Computed values

Calculations on the (10-10) surface of SrTa4O11 (P6322) (ending in 2 O over 2 O and 2 Ta, from the bulk band edges) with r²SCAN yield an E_vac − E_VBM of 7.10 eV.
With HSE06, we obtain for Ba3O6Sc2 (1 0 3) (I4/mmm, no. 139) (top layer Ba, then 2 O, from the bulk band edges) an E_vac − E_VBM of 3.89 eV.
Calculations on the (0001) surface of CaZn2Sb2 (P-3m1) (ending in Zn over Sb, from the bulk band edges) with r2SCAN+rVV10 yield an E_vac − E_VBM of 4.38 eV.
Calculations on the (041) surface of BaSiN2 (Cmce) (ending in Ba over N and SiN, from the bulk band edges) with HSE06 yield an E_vac − E_VBM of 2.83 eV.
Calculations on La2O7Zr2 (1 1 0) (C2/m, no. 12) (top layer O, then O and La, from the bulk band edges) with r²SCAN yield an E_vac − E_VBM of 6.67 eV.
With r²SCAN, we obtain for BaF6Se (11-20) (R-3m, no. 166) (top layer 2 F, then BaSeF2, from the bulk band edges) an E_vac − E_VBM of 6.86 eV.
With r²SCAN, we obtain for GeIrV (1 0 0) (F-43m, no. 216) (top layer Ir, then VGe, from the bulk band edges) an E_vac − E_VBM of 4.95 eV.
With r2SCAN+U, we obtain for Ba2CrO4 (0 1 1) (P21/c, no. 14) (top layer O, then O and Ba, from the bulk band edges) an E_vac − E_VBM of 3.04 eV.